Task: estimate the r²SCAN+SOC result for Mg2O7V2 (P-1).
Answer: valence-band spin splitting 0.00 meV, linear-in-k valence-band spin-splitting parameter 0.00 eV Å, conduction-band spin splitting 0.00 meV and conduction-band spin-splitting coefficient α 0.00 eV Å

Task: estimate the r²SCAN+SOC result for KRbS2SeSi (C2/m).
Answer: valence-band spin splitting 0.00 meV, linear-in-k valence-band spin-splitting parameter 0.00 eV Å, conduction-band spin splitting 0.00 meV and conduction-band spin-splitting coefficient α 0.00 eV Å

Q: What does r²SCAN+SOC give for Rb2PtI4Br2 (I4/mmm)?
A: The valence-band spin splitting is 0.00 meV, the linear-in-k valence-band spin-splitting parameter is 0.00 eV Å, the conduction-band spin splitting is 0.00 meV and the conduction-band spin-splitting coefficient α is 0.00 eV Å.

Task: estimate the r²SCAN+SOC result for β-H2O8P2Ti.
Answer: valence-band spin splitting 0.00 meV, linear-in-k valence-band spin-splitting parameter 0.00 eV Å, conduction-band spin splitting 0.00 meV and conduction-band spin-splitting coefficient α 0.00 eV Å

Q: What does r²SCAN+SOC give for Cl2Cs2I2Pd (Pmm2)?
A: The valence-band spin splitting is 0.00 meV, the linear-in-k valence-band spin-splitting parameter is 0.07 eV Å and the conduction-band spin splitting is 0.00 meV.

Task: estimate the r²SCAN+SOC result for O6SbSr2Tl (P2_1/c).
Answer: valence-band spin splitting 0.00 meV, linear-in-k valence-band spin-splitting parameter 0.00 eV Å, conduction-band spin splitting 0.00 meV and conduction-band spin-splitting coefficient α 0.00 eV Å